{"compound": "one Zr atom on a substrate-free 1T-PtS2 single layer with an isolated S vacancy in the upper atomic plane of S", "system": "in its adsorbed configuration, reached from the upper face", "method": "r2SCAN+rVV10", "electrons lost by Zr according to Bader charge analysis [e]": 1.76, "local magnetic moment on the Zr atom from Hirshfeld partitioning [Bohr magnetons]": 0.00, "total spin magnetic moment [Bohr magnetons]": 0.0, "shortest zirconium–platinum distance [Å]": 2.50}
{"compound": "OH-terminated m-ZrO2(-111) (4.5 bridging OH nm⁻²)", "system": "surface Zr atom (bonded to 6 O, and to O of the adsorbate; 1.5 Å below the adsorbate-free surface's top heavy atom) beside intact adsorbed tBuCOOH, 0.75 nm⁻² coverage", "method": "r2SCAN on r2SCAN+rVV10 geometries", "remark": "at best metastable, as a reacted form is lower", "Bader atomic charge q(Zr) in the electronic ground state [e]": 2.68, "Bader atomic charge q(Zr) in the core-hole final state, hole charge counted [e]": 2.75}
{"compound": "Zr interstitial in hydrogenated amorphous silicon carbonitride (a-SiCN:H, 39 at.% H)", "system": "q = +2, ensemble mean over amorphous models, lowest-energy site in each", "method": "DFT-r2SCAN", "remark": "the glass is a bond-switching model", "electrons lost by Zr according to Bader charge analysis [e]": 2.28, "total spin magnetic moment [Bohr magnetons]": 0.0}